GeS, sheet, -0.75% uniaxial strain along a shortest lattice vector | PBE | ionization energy 5.13 eV